Within r2SCAN+rVV10, tetragonal (P42/nmc) Hf0.5Zr0.5O2:Ba with Ba at a cation-site fraction of 3.12% and compensating V_O at an O-site fraction of 1.56% (epitaxial constraint: polar phase (001), biaxial strain +1%, orientation of lowest energy for this phase, 1 SQS, Zr16Hf15BaO63) (remark: the tetragonal cell is distorted, and is tetragonal only on average) is found to have a Bader charge of Hf (average) of 2.73 e.
Within r2SCAN+rVV10, Sr-doped m-HfO2 (P21/c), 6.25 cat% Sr, with 3.12% compensating O vacancies (epitaxial constraint: polar phase (001), biaxial strain -2%, orientation of lowest energy for this phase, 1 SQS, Hf30Sr2O62) is found to have a Bader charge of Hf (average) of 2.71 e.